{"formula": "Ni4InSn7", "sg": "Amm2", "xc": "DFT (r2SCAN)", "remark": "doubtful", "energy of mixing from NiIn2 and NiSn2 in the I4/mcm structure [meV/atom]": -12.98}
{"formula": "NiInSn", "sg": "Ima2", "xc": "SG4", "remark": "doubtful: the cell and its end members may not have kept one structure", "energy of mixing from NiIn2 and NiSn2 in the I4/mcm structure [meV/atom]": -22.93}